First-principles data

- Lu-Co-Ga compound Lu<sub>3</sub>Co<sub>34</sub>Ga<sub>33</sub> [P4/m]: DFT (r2SCAN) density 9.39 g/cm³, energy above competing phases 79 meV/atom, cohesive energy 3.99 eV/atom, states at Fermi level 0.32 per eV per atom
- Cs<sub>9</sub>AsTe<sub>3</sub> [Pm-3m]: r²SCAN+rVV10 magnetic moment 0.00 μB/atom
- LiBiTeI<sub>2</sub> [P3m1]: r²SCAN+rVV10 magnetic moment 0.00 μB/atom
- Ca<sub>4</sub>YSbTe<sub>4</sub> [I4/m]: hybrid DFT (HSE06) calculated least direct gap 1.78 eV, calculated band gap with spin-orbit coupling 1.09 eV